- Ge5C3 [P3m1, #156]: PBEsol mean density of states in a window of roughly ±0.2 eV centred on EF 0.298 states/eV per atom
- GaAl2 [Immm, #71]: LDA mean density of states in a window of roughly ±0.2 eV centred on EF 0.403 states/eV per atom, average Fermi velocity 13.17 10⁵ m/s
- InBNAs [P3m1, #156]: PBEsol mean density of states in a window of roughly ±0.2 eV centred on EF 0.376 states/eV per atom
- HfVS4, sheet: LDA (VWN) mean density of states in a window of roughly ±0.2 eV centred on EF 0.585 states/eV per atom, spin polarization around the Fermi energy 43.93 %, highest spin magnetic moment among all atomic sites 0.652 μB
- rock salt VN [Fm-3m, #225], fixed VC cell: PW91 mean density of states in a window of roughly ±0.2 eV centred on EF 0.905 states/eV per atom, average Fermi velocity 4.107 10⁵ m/s, highest spin magnetic moment among all atomic sites 0.000 μB
- ordered CuSn0.5Ge0.5O3 [R3, #146]: PBEsol mean density of states in a window of roughly ±0.2 eV centred on EF 0.574 states/eV per atom, spin polarization around the Fermi energy -99.80 %, highest spin magnetic moment among all atomic sites 0.645 μB
- CoPtNi2Al4 [I4/mmm, #139], -1.5% (001) biaxial strain: PBE mean density of states in a window of roughly ±0.2 eV centred on EF 0.517 states/eV per atom, spin polarization around the Fermi energy -23.90 %, highest spin magnetic moment among all atomic sites 0.824 μB, strain energy Es 2.887 meV atom⁻¹, mean biaxial stress (tension positive) -1.986 GPa
- ScSn3Si4 [Pm-3m, #221], -0.75% (001) biaxial strain: PBE mean density of states in a window of roughly ±0.2 eV centred on EF 0.606 states/eV per atom, strain energy Es 1.384 meV atom⁻¹, mean biaxial stress (tension positive) -1.260 GPa
- ordered PtIn1.5Ga0.5 [P-4m2, #115], ε_[100] = -1%, uniaxial: PBE mean density of states in a window of roughly ±0.2 eV centred on EF 0.410 states/eV per atom, strain energy Es 0.447 meV atom⁻¹, uniaxial stress σ (positive in tension) -0.681 GPa
- Co2PI [P-6m2, #187], at 5 gigapascals: PBE mean density of states in a window of roughly ±0.2 eV centred on EF 0.747 states/eV per atom, average Fermi velocity 3.101 10⁵ m/s
- Fe6GaSn [P-6m2, #187], at 2.5 gigapascals: PBEsol mean density of states in a window of roughly ±0.2 eV centred on EF 0.581 states/eV per atom, spin polarization around the Fermi energy -27.70 %, highest spin magnetic moment among all atomic sites 2.221 μB
- TaReS3Se [P3m1, #156]: vdW-DF-C09 mean density of states in a window of roughly ±0.2 eV centred on EF 0.734 states/eV per atom, spin polarization around the Fermi energy 4.50 %, highest spin magnetic moment among all atomic sites 0.095 μB
- Pb2NbTiO6 [P4/mmm], +2.4% biaxial strain in the (110) plane: PBE (remark: doubtful: the k-mesh, or the interpolation on it, may be too coarse) mean density of states in a window of roughly ±0.2 eV centred on EF 0.237 states/eV per atom
- ThSb2 [P4/nmm]: PBEsol mean density of states in a window of roughly ±0.2 eV centred on EF 0.407 states/eV per atom
- PtIrSi2 [Pmn21, #31], -2% (001) biaxial strain: PBEsol mean density of states in a window of roughly ±0.2 eV centred on EF 0.130 states/eV per atom, strain energy Es 14.74 meV atom⁻¹, mean biaxial stress (tension positive) -8.271 GPa
- VMoGeSi3 [Amm2], at 4.5 GPa: optB88-vdW mean density of states in a window of roughly ±0.2 eV centred on EF 0.361 states/eV per atom
- IrNiSi [F-43m, #216]: r²SCAN mean density of states in a window of roughly ±0.2 eV centred on EF 0.787 states/eV per atom, average Fermi velocity 3.737 10⁵ m/s
- Ti2PtNiSi4 [Pm, #6], (010) biaxial strain, ε∥ = +1%, ε⊥ = 0: WC mean density of states in a window of roughly ±0.2 eV centred on EF 0.616 states/eV per atom
- In2GaTe2Se [Immm, #71], at 3 gigapascals: r²SCAN mean density of states in a window of roughly ±0.2 eV centred on EF 0.327 states/eV per atom
- AgTe2Se [I4/mmm, #139], ε_[001] = -1.5%, uniaxial: PBEsol (remark: doubtful) mean density of states in a window of roughly ±0.2 eV centred on EF 0.504 states/eV per atom, strain energy Es 1.936 meV atom⁻¹
- CoSi [Pnma, #62]: PBE mean density of states in a window of roughly ±0.2 eV centred on EF 0.557 states/eV per atom
- Cd2BiBr [P3m1, #156]: LAK mean density of states in a window of roughly ±0.2 eV centred on EF 0.176 states/eV per atom, average Fermi velocity 4.413 10⁵ m/s
- AlCu [P4/mmm], -2.25% uniaxial strain along [110]: PBE mean density of states in a window of roughly ±0.2 eV centred on EF 0.363 states/eV per atom, average Fermi velocity 9.198 10⁵ m/s
- NbMoS2Se2 [P3m1]: PBE+D3(BJ) mean density of states in a window of roughly ±0.2 eV centred on EF 0.468 states/eV per atom
- HfVW [Imma, #74]: PBE mean density of states in a window of roughly ±0.2 eV centred on EF 1.232 states/eV per atom
- B2 CoFe, ε_[110] = -1%, uniaxial: PBEsol mean density of states in a window of roughly ±0.2 eV centred on EF 0.735 states/eV per atom, average Fermi velocity 3.397 10⁵ m/s, spin polarization around the Fermi energy -61.46 %, highest spin magnetic moment among all atomic sites 2.703 μB, strain energy Es 1.130 meV atom⁻¹, uniaxial stress σ (positive in tension) -2.584 GPa [measured: unstrained CoFe (Pm-3m): ordered moment 2.9 μB (for Fe, ordered alloy, neutron diffraction and magnetometer)]
- Ti2P4Se [P-6m2, #187]: PBEsol mean density of states in a window of roughly ±0.2 eV centred on EF 0.604 states/eV per atom
- Sc2AlP3 [P-6m2, #187], at 5 gigapascals: RPBE mean density of states in a window of roughly ±0.2 eV centred on EF 0.183 states/eV per atom
- CoV2 [Fm-3m, #225]: PBEsol mean density of states in a window of roughly ±0.2 eV centred on EF 1.738 states/eV per atom, average Fermi velocity 2.303 10⁵ m/s
- fluorite-type CoSi2 [Fm-3m, #225]: PBEsol mean density of states in a window of roughly ±0.2 eV centred on EF 0.342 states/eV per atom, average Fermi velocity 7.488 10⁵ m/s
- WTe2, sheet, uniaxial strain εyy = +2%, y in-plane and ⊥ shortest lattice vector: MS2 mean density of states in a window of roughly ±0.2 eV centred on EF 0.184 states/eV per atom
- NbW3CN3 [Cm, #8]: LDA mean density of states in a window of roughly ±0.2 eV centred on EF 0.359 states/eV per atom